Within r2SCAN+rVV10, HoAsSe [Pnma, orthorhombic] (remark: 4f moments left out) is found to have a magnetic moment of 0.0 μ_B/atom.
Within r2SCAN+rVV10, ScTe5 [Cmcm, orthorhombic] is found to have a formation energy from the elements of -0.5 eV atom⁻¹.
Within r²SCAN, Sm2RhGe3 [P6/mmm] (remark: 4f moments left out) is found to have a magnetic moment of 0.0 μ_B/atom.
chalcopyrite MgSnAs2(001) [I-42d, tetragonal] was studied in r2SCAN+rVV10, where its surface formation energy equals 0.9 J m-2.
Within r²SCAN, CaAl2O(BO3)2 [R-3c, rhombohedral] is found to have a shear modulus G of 40 GPa and a Young modulus of 106 GPa.
Within LDA, Bi2InTe4 [R-3m, rhombohedral] is found to have a formation energy from the elements of -0.2 eV atom⁻¹.
BaPbGeO4 [P212121] was studied in r²SCAN, where its magnetic moment equals 0.0 μ_B/atom.
Sr3CaSi2O8 [C2/c] was studied in r²SCAN, where its formation energy from the elements equals -3.3 eV atom⁻¹.
Within r²SCAN, Mg8Zr16N23Se [Pm, monoclinic] (no spin) is found to have a formation energy from the elements of -1.7 eV atom⁻¹.
An interstitial nickel atom in rutile SnO2 was studied in r²SCAN, where its ΔV_rel(Ni_i) equals 18.3 Å^3 and its net spin moment change of the simulation cell after inserting one nickel atom equals 1.41 μB.
Within r2SCAN+rVV10, CaLa12Ni6 [Im-3, cubic] is found to have a cell volume per atom of 29 Å³/atom.
In3GaBi4 [P-43m] was studied in r2SCAN+rVV10, where its mass density equals 7.17 g cm⁻³, its formation energy with respect to competing phases equals 10 meV/atom, its cohesive energy (E_coh) equals 2.66 eV atom⁻¹ and its DOS at E_F equals 0.04 per eV per atom.
A neutral selenium vacancy defect in Ba2YInSe5 [Cmc21, orthorhombic] was studied in r2SCANh, where its change in net magnetic moment per vacancy equals 0.00 μB.
CsBi4Se7 [C2/m, monoclinic] was studied in r2SCAN+rVV10, where its formation energy from the elements equals -0.6 eV atom⁻¹.
Pb4Sn11MoTe16 [I4/mmm, tetragonal] was studied in r2SCAN+rVV10 (remark: the magnetic order is undecided), where its magnetic moment equals 0.1 μ_B/atom.
Sr2PdGe3(111) [Fmmm, orthorhombic] was studied in r²SCAN, where its surface formation energy equals 0.8 J m-2.